## hexagonal yttrium zinc germanide YZnGe (P63/mmc)
r2SCAN, from the Fermi surface results
average plasma frequency: 2.62 eV

## Li3Pt2F (R-3m)
r2SCAN+rVV10, from the Fermi surface results
average plasma frequency: 6.16 eV

## hexagonal sodium tin arsenide Na6SnAs (P-6m2)
r2SCAN, from the Fermi surface results
average plasma frequency: 2.35 eV

## tetragonal Ni3LaSrAs3O (P4/nmm)
r2SCAN, from the Fermi surface results
average plasma frequency: 3.86 eV

## PbTa2S4 (R-3m)
r2SCAN, from the Fermi surface results
average plasma frequency: 4.09 eV

## monoclinic barium silicide BaSi6 (C2/m)
r2SCAN+rVV10, from the Fermi surface results
average plasma frequency: 1.25 eV

## ThGeSb (P4/nmm)
r2SCAN, from the Fermi surface results
average plasma frequency: 4.48 eV

## orthorhombic barium strontium germanide Ba3Sr2Ge3 (Fmm2)
r2SCAN, from the Fermi surface results
average plasma frequency: 0.79 eV

## hexagonal scandium ruthenium telluride Sc6RuTe2 (P-62m)
r2SCAN, from the Fermi surface results
average plasma frequency: 1.76 eV

## hexagonal intermetallic CaNi2Pt3 (P6/mmm)
r2SCAN, from the Fermi surface results
average plasma frequency: 3.72 eV

## CrB-type VB (Cmcm)
r2SCAN, from the Fermi surface results
average plasma frequency: 4.13 eV

## orthorhombic intermetallic Y2MgCu2 (Cmmm)
r2SCAN, from the Fermi surface results
average plasma frequency: 4.09 eV

## hexagonal potassium molybdenum sulfide KMo3S6 (P-62m)
r2SCAN+rVV10, from the Fermi surface results
average plasma frequency: 2.13 eV

## orthorhombic intermetallic YbPtGa2 (Cmcm)
r2SCAN, from the Fermi surface results
average plasma frequency: 4.14 eV

## orthorhombic NaGe2Si4 (Cmcm)
r2SCAN+rVV10, from the Fermi surface results
average plasma frequency: 3.96 eV

## hexagonal intermetallic BaPdBi (P63/mmc)
r2SCAN, from the Fermi surface results
average plasma frequency: 3.93 eV

## MgHfRh2 (Fm-3m)
r2SCAN, from the Fermi surface results
average plasma frequency: 3.09 eV

## La2TeI2 (P-3m1)
r2SCAN+rVV10, from the Fermi surface results
average plasma frequency: 2.67 eV

## orthorhombic thorium cadmium carbide Th3Cd2C (Cmmm)
r2SCAN, from the Fermi surface results
average plasma frequency: 3.59 eV

## monoclinic tantalum platinum antimonide TaPt6Sb (P21/m)
r2SCAN, from the Fermi surface results
average plasma frequency: 2.79 eV

## tetragonal intermetallic Ni2PdBe2 (I4/mmm)
r2SCAN, from the Fermi surface results
average plasma frequency: 5.71 eV

## Sr2CuZnSi2 (P-6m2)
PBEsol, from the Fermi surface results
average plasma frequency: 3.61 eV

## hexagonal intermetallic Sc2Zr12Ni10Cu41 (P-6)
r2SCAN, from the Fermi surface results
average plasma frequency: 1.24 eV

## orthorhombic intermetallic Th3Tl5 (Cmcm)
r2SCAN+rVV10, from the Fermi surface results
average plasma frequency: 2.63 eV